{"compound": "LiB13C2", "space_group": "Imma", "method": "r2SCAN + SOC", "spin splitting of the valence band [meV]": 0.00, "linear-in-k valence-band spin-splitting parameter [eV Å]": 0.00, "spin-orbit-induced spin splitting in the conduction band [meV]": 0.00, "k-linear conduction-band spin-splitting coefficient [eV Å]": 0.00}
{"compound": "SnPt₆Y₂", "space_group": "C2/m", "method": "r²SCAN", "electron occupation of the 5p subshell per tin atom": 2.7, "Sn 5p-band center vs. E_F (occupied states) [eV]": -4.53}
{"compound": "SnZnK₂O₄", "space_group": "I-4", "method": "HSE06", "calculated smallest direct gap [eV]": 3.47, "calculated fundamental gap including spin–orbit effects [eV]": 3.47, "calculated direct gap E_g,dir with spin-orbit coupling included [eV]": 3.47}
{"compound": "HfTiMnIr", "space_group": "F-43m", "method": "r²SCAN", "partial DOS of Hf 5d states at E_F per eV and Hf atom": 0.13, "partial DOS of Ti 3d states at E_F per eV and Ti atom": 0.17, "partial DOS of Mn 3d states at E_F per eV and Mn atom": 0.16, "partial DOS of Ir 5d states at E_F per eV and Ir atom": 0.046}